DFT results

alpha-Al2O3 [R-3c], Zr on Al's site next to interstitial H, charge -2, spin 1, about C3 symmetry, nucleus: Al with 6 O at 1.84 to 1.98 Å, 4.77 Å from the atom with the most spin, mean of 3 alike by PBEsol on HSE06 geometries (remark: not a gapped ground state in this method; the sign means little, as η is near 1) => e²qQ/h of ²⁷Al 2.18 MHz